Computed values

Within LAK on r2SCAN geometries, an O atom (bonded to 1 In and 2 Zn; 2.92 Å from the defect) at an O vacancy (charge 0; the missing O was bonded to 2 Ga and 1 Zn; nearest metals Zn at 1.3 Å, Ga at 1.6 Å, Ga at 1.7 Å, Ga at 3.5 Å and In at 3.8 Å) in amorphous InGaZnO4 of low density (4.75 g/cm³) (remark: such values missed their lab check; a learned potential made the glass) is found to have a quadrupole coupling C_Q of ¹⁷O of 4.45 MHz.